Simulation summary

polar orthorhombic (Pca21) Hf0.5Zr0.5O2 with Lu on 6.25% of the cation sites and compensating vacancies on 1.56% of the O sites, (001) film at 0% biaxial strain, one quasi-random Hf15Zr15Lu2O63 cell, uniform polarization reversal with oxygen crossing the cation planes, through Pbcm by r2SCAN meta-GGA (remark: the same calculation in r2SCAN+rVV10 missed its lab check; real films switch at far lower fields) => intrinsic coercive field from the maximum slope of the switching path, forward 18.1 MV/cm, intrinsic coercive field from the maximum slope of the switching path, backward 17.8 MV/cm
wurtzite AlN with Ca on 8.33% of the cation sites and Ti on 8.33% of the cation sites, (0001) film at +1% biaxial strain, one quasi-random Al40Ca4Ti4N48 cell, uniform polarization reversal through the layered hexagonal structure by r2SCAN meta-GGA (remark: the same calculation in r2SCAN+rVV10 missed its lab check; real films switch at far lower fields) => intrinsic coercive field from the maximum slope of the switching path, forward 28.8 MV/cm, intrinsic coercive field from the maximum slope of the switching path, backward 27.7 MV/cm
w-Zn0.67Mg0.33O with 4.17% Sc and 2.08% compensating vacancies on the cation sublattice, σ = 0, Zn29Mg16Sc2O48 SQS (one configuration), homogeneous P reversal, wurtzite → h-BN-like → inverted wurtzite by r2SCAN meta-GGA (remark: the same calculation in r2SCAN+rVV10 missed its lab check; real films switch at far lower fields) => intrinsic coercive field from the maximum slope of the switching path, forward 8.4 MV/cm, intrinsic coercive field from the maximum slope of the switching path, backward 7.0 MV/cm
wurtzite ZnO with Ce on 2.08% of the cation sites and compensating vacancies on 2.08% of the cation sites, stress-free, one quasi-random Zn46CeO48 cell, uniform polarization reversal through the layered hexagonal structure by DFT-LDA (remark: the same calculation in r2SCAN+rVV10 missed its lab check; real films switch at far lower fields) => intrinsic coercive field from the maximum slope of the switching path, forward 18.8 MV/cm, intrinsic coercive field from the maximum slope of the switching path, backward 19.1 MV/cm